Computed values

OFR2 predicts that Si on the Ge site (next to 6 Pd and 3 Sc) in scandium palladium germanide ScPdGe (space group P31m, #157) (substitution level 1/9) has a density of states N(E) averaged over approximately E$_F$ ± 0.4 eV of 0.531 states/eV per atom. LDA gives a neutral Rb monovacancy in CsRbAg$_2$HfSe$_4$ (space group P2, #3) (pure-element reservoirs, 36-atom supercell) (remark: doubtful: it includes the strain energy of another functional's geometry) a formation energy of 3.07 eV. PBEsol predicts that HfPdNi (space group I4mm) has an average volume per atom of 15.1 Å3/atom. optB88-vdW gives WSi$_2$C$_3$(100) surface (space group Imm2, #44) (6.1 Å thin film) (remark: doubtful: it includes the strain energy of another functional's geometry) a surface energy γ of 2.12 J m-2. PBEsol+SOC gives MnGaGe (space group P4/nmm) a density of states N(E) averaged over approximately E$_F$ ± 0.4 eV of 0.577 states/eV per atom, a largest atomic spin magnetic moment of 2.339 μ_B and a maximum magnitude of the site-projected orbital moment of 0.025 μ_B. When it is measured, the ordered moment is 1.66 μB (Cu2Sb type, for Mn, M(I) site). PET-OMat-S (machine-learned potential) predicts that MnCo8 (space group I4/mmm) has an average volume per atom of 11.1 Å3/atom. PBEsol predicts that a neutral Mg monovacancy (next to 1 Ir, 3 Mg and 12 Zn) in Mg$_3$IrZn$_8$ intermetallic (space group Cm, #8) (pure-element reservoirs, 36-atom supercell) has a formation energy of 1.22 eV. LDA gives the (110) surface of FePtCu2 (space group P4mm) (7.6 Å film) a net magnetic moment μ of 0.78 Bohr magnetons per atom. PBEsol gives the (001) facet of Ca$_4$PdIn intermetallic (space group C2/c, #15) (8.4 Å thin film) a density of states N(E) averaged over approximately E$_F$ ± 0.2 eV of 0.696 states/eV per atom. SevenNet-0 (machine-learned potential) predicts that neutral antisite Fe on the Ge sublattice in thorium iron germanide ThFe$_2$Ge$_2$ (space group I4/mmm, #139) (pure-element reservoirs, 25-atom supercell) has a formation energy of 1.23 eV. SG4 gives the calcium platinum fluoride CaPtF$_6$ (space group R$\bar{3}$, #148) a calculated max. energy gap near E$_F$ of 2.600 eV and a calculated E$_{gap}$ (HOMO-LUMO) of 2.600 eV. HSE06 predicts that In on the vanadium site in L12 VRh$_3$ (substitution level 1/8) (remark: doubtful: it includes the strain energy of another functional's geometry) has a substitution energy of 0.54 eV. HSE06 gives In$_2$Al$_2$BAs$_5$ (space group Cm, #8) a calculated bandgap of 1.14 eV. SevenNet-l3i5 (machine-learned potential) gives a neutral N interstitial in zirconium titanium silicide ZrTiSi (space group P4/nmm, #129) (pure-element reservoirs, 24-atom supercell) a formation energy of -2.76 eV. PBEsol gives Te on the As site (site 2 of 6) in In$_6$GaAs$_6$Sb (space group Cm, #8) (substitution level 1/18) (remark: doubtful: it includes the strain energy of another functional's geometry) a substitution energy of 0.12 eV. r2SCAN gives MnSbS$_2$Cl (space group Pnma, #62) (remark: not the ground state) a lattice parameter a of 9.552 angstrom, a unit-cell edge length b of 3.814 angstrom, a c lattice constant of 12.35 angstrom, a D$_{calc}$ of 4.079 g/cm^3, a ⟨d$_{NN}$⟩ of 2.500 angstrom and a minimum distance between any two atoms of 2.475 angstrom. PBEsol predicts that Sc on the Cr site in rock-salt CrN (space group Fm$\bar{3}$m, #225) (substitution level 1/16) (remark: not the ground state) has a density of states N(E) averaged over approximately E$_F$ ± 0.4 eV of 0.936 states/eV per atom, a spin polarization near the Fermi level of 49.32 %, a net magnetic moment of the simulation cell (spin only) of 29.44 μ_B and a largest atomic spin magnetic moment of 1.846 μ_B. r2SCAN gives O on the N site in pyrite-type GeN$_2$ (space group Pa$\bar{3}$, #205) (substitution level 1/16) (remark: doubtful) a largest atomic spin magnetic moment of 0.556 μ_B. SCAN+rVV10 predicts that HgIn$_4$As$_4$Se (space group R3m, #160) has an E$_{form}$ of -0.29 eV per atom. PBEsol gives Sr4Pd3Au5Sn2Ge6 (space group Fmm2) a calculated bandgap of 0.00 eV. HSE06 predicts that ordered CaS$_{0.8}$Se$_{0.2}$(010) surface (space group C2/m, #12) (8.0 Å thin film) has a surface energy γ of 0.91 J m-2. PBEsol predicts that Ag on the Si site in wurtzite-derived BeSiN$_2$ (substitution level 1/8) (remark: doubtful: the cell isn't fully relaxed) has a substitution energy of 9.80 eV. HSE06 predicts that Au on the Ni site (site 2 of 2) in Ni$_3$GeS$_2$Se$_2$ (space group C2, #5) (substitution level 1/12) (remark: doubtful: it includes the strain energy of another functional's geometry) has a substitution energy of 0.79 eV. PBEsol predicts that neutral antisite Sc on the Bi sublattice (3-fold site) in Ba$_3$Sc$_2$Bi$_4$ intermetallic (space group C2/m, #12) (pure-element reservoirs, 27-atom supercell) (remark: doubtful) has a formation energy of 3.56 eV.